clean α-Al₂O₃(0001) surface, surface Al atom (bonded to 3 O, and to S of the adsorbate; 0.3 Å above the adsorbate-free surface's top heavy atom) beside intact adsorbed EtSH, coverage 0.73 per nm² by r2SCAN ΔSCF on r2SCAN+rVV10 geometries (remark: its lab check passed, but had no case like this) → Al 2p3/2 chemical shift referenced to the substrate's own Al 2p3/2 line -0.28 eV, Al 2p3/2 XPS shift due to initial-state effects, measured from the substrate's own peak -0.49 eV, ΔBE_final(Al 2p3/2) vs. substrate peak 0.21 eV